First-principles data

Task: estimate the r²SCAN result for Np3S5 (Pnma, No. 62).
Answer: electron density of states mass 3.7 m_e, effective density of conduction states at 300 K 1.8e+20 per cm³, distance to the next conduction band of its spin 0.00 eV, distance to the conduction bottom of the other spin 0.64 eV, hole mass 2.1 m_e and hole density of states mass 2.9 m_e

Task: estimate the r2SCAN+rVV10 result for CsK2PdO2 (Pnnm, No. 58).
Answer: electron density of states mass 9.5 m_e, effective density of conduction states at 300 K 7.3e+20 per cm³, distance to the next conduction band of its spin 0.00 eV, hole mass 11 m_e, hole density of states mass 13 m_e and effective density of valence states at 300 K 1.1e+21 per cm³

Task: estimate the r²SCAN result for rock-salt manganese selenide.
Answer: electron density of states mass 2.5 m_e, effective density of conduction states at 300 K 1e+20 per cm³, distance to the next conduction band of its spin 0.38 eV, hole mass 0.37 m_e, hole density of states mass 0.82 m_e and effective density of valence states at 300 K 1.9e+19 per cm³

Task: estimate the r2SCAN+rVV10 result for TlPaCl5 (C2/c, No. 15).
Answer: electron density of states mass 16 m_e, effective density of conduction states at 300 K 1.6e+21 per cm³, distance to the next conduction band of its spin 0.10 eV, hole density of states mass 28 m_e, effective density of valence states at 300 K 3.8e+21 per cm³ and distance to the next valence band of its spin 2.46 eV